ordered AlAs0.25Sb0.75 (space group Cm), (010) biaxial strain, ε = -1.5% by PBEsol -> volume per atom 27.1 Å³/atom
ordered AlP0.5As0.5 (space group R3m), +1% axial strain in the [0001] direction by GFN1-xTB (tight binding) -> volume per atom 21.6 Å³/atom
Mg2SnGeO6 (space group R3), 8 GPa by rigid-ion Morse (force field) -> volume per atom 10.2 Å³/atom
ordered Ta0.5Nb0.5P (space group Cm) by PET-MAD-S 1.6 (machine-learned potential) -> volume per atom 15.8 Å³/atom